Computed values

Compound; Symmetry; Theory; Spin splitting ΔE_VB [meV]; VB spin-splitting coefficient α [eV Å]; Energy separation of the spin-split conduction bands [meV]; Spin-splitting strength α in the conduction band [eV Å]
LiAuBr₄; P2₁/c, monoclinic; r2SCAN with spin–orbit coupling; 0.00; 0.00; 0.00; 0.00
Rb₃CeY₃Se₈; R-3m, rhombohedral; r2SCAN with spin–orbit coupling; 0.00; 0.00; 0.00; 0.00
YSe₂ (yttrium diselenide); P2₁/c, monoclinic; r2SCAN with spin–orbit coupling; 0.00; 0.00; 0.00; 0.00
Na2CeP2; P-3m1; r2SCAN with spin–orbit coupling; 0.00; 0.00; 0.00; 0.00